At the a mean-field microkinetic model on RPBE//rev-vdW-DF2 (worse than guessing on published processes) level, thermal RhSi ALD (first pulse: Rh(C5H5)(CO)2, second pulse: SiH4, substrate: Si-terminated RhSi(011), prototype: MnP, axes: b < a < c) (doses: 10 Pa for 2 s then 100 Pa for 10 s, with 5 s purges) (remark: this model missed its lab check; the model has no sink for the precursor's carbon, so any that stays limits growth; no growth of RhSi, with solid SiC favoured; that may be false, as this functional puts deposition too far uphill) shows a net Rh growth per cycle at 100 °C of 0.00 atoms/nm², a net Si growth per cycle at 100 °C of 0.00 atoms/nm², a net Rh growth per cycle at 200 °C of 0.00 atoms/nm², a net Si growth per cycle at 200 °C of 0.00 atoms/nm², a net Rh growth per cycle at 300 °C of 0.00 atoms/nm² and a net Si growth per cycle at 300 °C of 0.00 atoms/nm².